CH2NCH* on the Ni-terminated δ-Ni2Si(100) surface (axes b < a < c) by r2SCAN+rVV10//rev-vdW-DF2 (remark: the same calculation in rev-vdW-DF2 missed its lab check) -> formation energy (against CH4(g), NH3(g) and H2(g)) 3.25 eV